Calculated properties

At the GGA-PBEsol level, ThDy in Pm-3m (remark: not the ground state) shows a lattice constant a of 3.898 Å, a density of 11.06 g/cm³ and a mean distance to the nearest neighbour of 3.376 Å. According to rev-vdW-DF2, ordered W0.25Mo0.75Te2 in Pmm2, #25 (+2% uniaxial strain along [100]) has a lattice constant a of 3.605 Å, a lattice constant b of 14.01 Å, a lattice constant c of 6.096 Å, a density of 8.048 g/cm³, a mean distance to the nearest neighbour of 2.728 Å and a shortest distance from Te to its first shell of neighbours of 2.727 Å.